Q: What does rev-vdW-DF2 give for the reaction (CH3)3CN* + O* → CH3C(CH2)(CH3)N* + OH* on W(110) (remark: this method missed its lab check)?
A: The activation barrier from the separately adsorbed reactants is 1.61 eV.